Simulation summary

SrRhGe3 (space group No. 107) by r2SCAN+SOC → density of states within about 0.2 eV of the Fermi level 0.343 states/eV per atom
rutile VO2 (space group No. 136) by PBEsol → density of states within about 0.2 eV of the Fermi level 0.502 states/eV per atom, spin polarisation near the Fermi level 81.81 %, largest spin moment on one atom 0.860 μB
MnNiSn (space group No. 194) by PBEsol → density of states within about 0.2 eV of the Fermi level 0.712 states/eV per atom, spin polarisation near the Fermi level -31.61 %, shear modulus (Hill average) 47.86 GPa, Young's modulus (Hill average) 128.0 GPa, elastic constant C11 216.9 GPa, elastic constant C12 142.1 GPa
YNbSi (space group No. 139) by PBEsol → density of states within about 0.2 eV of the Fermi level 1.125 states/eV per atom, elastic constant C11 137.2 GPa, elastic constant C12 141.7 GPa, elastic constant C13 59.40 GPa, elastic constant C33 197.4 GPa, elastic constant C44 67.58 GPa
Hf8Sn (space group I4/mmm), (100) surface, 9.5 Å film by SCAN+rVV10 (remark: doubtful) → density of states within about 0.2 eV of the Fermi level 1.151 states/eV per atom
Ti2InN(11-20) slab (space group No. 194), 4.6 Å thick film by r2SCAN → density of states within about 0.2 eV of the Fermi level 0.427 states/eV per atom
Fe4Ge, (110) film, about 9 Å thick by PBEsol → density of states within about 0.2 eV of the Fermi level 0.856 states/eV per atom, spin polarisation near the Fermi level -27.35 %, largest spin moment on one atom 2.598 μB
Fe3Al2(100) slab (space group No. 43), 4.3 Å thick film by HISS (remark: doubtful: the cell's symmetry or starting geometry may have kept it from a lower structure) → density of states within about 0.2 eV of the Fermi level 0.228 states/eV per atom, spin polarisation near the Fermi level -4.38 %, largest spin moment on one atom 3.021 μB
ScNiP(001) slab (space group No. 62), 3.5 Å thick film by PBEsol → density of states within about 0.2 eV of the Fermi level 0.774 states/eV per atom
YbCu2Si2, (100)-cut slab, approx. thickness 8 Å, Ag instead of the outermost Cu by r2SCAN → density of states within about 0.2 eV of the Fermi level 0.389 states/eV per atom
TiNb, (110)-cut slab, thickness ≈ 14 Å by PBEsol → density of states within about 0.2 eV of the Fermi level 1.715 states/eV per atom
Sc4Ru2ZnGa(11-20) slab (space group No. 166), 11.4 Å thick film by PBEsol → density of states within about 0.2 eV of the Fermi level 0.747 states/eV per atom
Ca6GaAl(100) slab (space group No. 139), 7.9 Å thick film by vdW-DF-cx (remark: doubtful) → density of states within about 0.2 eV of the Fermi level 0.952 states/eV per atom
V2Co2Zn(101) slab (space group No. 127), 9.9 Å thick film by LDA → density of states within about 0.2 eV of the Fermi level 1.079 states/eV per atom
TiRuRhZn(110) slab (space group No. 99), 8.6 Å thick film by rev-vdW-DF2 → density of states within about 0.2 eV of the Fermi level 0.645 states/eV per atom
Ti5WGe2Si2(100) slab (space group No. 65), 7.1 Å thick film by r2SCAN+SOC → density of states within about 0.2 eV of the Fermi level 0.855 states/eV per atom